Simulation summary

Within rev-vdW-DF2, the reaction hfac* + O* → CF3C(O)CC(CF3)O* + OH* on Ir(100) (hfac: hexafluoroacetylacetonate) (remark: this method missed its lab check; the barrier may be too low, as DFT didn't follow the whole path) is found to have an activation barrier from the separately adsorbed reactants of 0.94 eV.